Simulation summary

Within r2SCAN, CrMnFeSb (F-43m) (remark: metallic, and in good metals electrons carry most of the heat) is found to have a K/μ of 2.03, a P-wave velocity V_P of 4.64 km/s, a transverse speed of sound of 2.53 km/s, an average acoustic velocity of 2.82 km/s, a Θ_D of 343 K and a minimum phonon thermal conductivity of 0.90 W m⁻¹ K⁻¹.